{"formula": "Ge", "case": "C in an interstitial position, defect charge +1, spin moment 1 μ_B, 1×10²⁰ defects per cm³, 300 K, BTE-RTA, phonon-electron scattering not included", "xc": "PBEsol (partly with r²SCAN force constants) + T-matrix and Boltzmann transport", "remark": "the same calculation in r2SCAN missed its lab check on dopants that give free carriers; leaves out scattering by the defect's spin or reorientation; rough, as its electronic state depends on the k-points; the host's gap nearly or wholly closes in this functional; the force constants are rough; sensitive to a small gap between the defect's levels", "vibrational frequency below which modes carry 50% of the phonon heat flux [THz]": 0.90, "phonon mean free path Λ corresponding to a normalized cumulative thermal conductivity of 50% [nm]": 730}
{"formula": "beta-SiC", "case": "Na in an interstitial position, charge state +1, free-carrier scattering neglected, defect concentration 1 × 10²⁰ cm⁻³, T = 300 K, RTA", "xc": "r²SCAN + T-matrix and Boltzmann transport", "remark": "this method missed its lab check on dopants that give free carriers; the defect's scattering is probably a little low; may not be converged in the phonon mesh", "vibrational frequency below which modes carry 50% of the phonon heat flux [THz]": 3.0, "phonon mean free path Λ corresponding to a normalized cumulative thermal conductivity of 50% [nm]": 1100}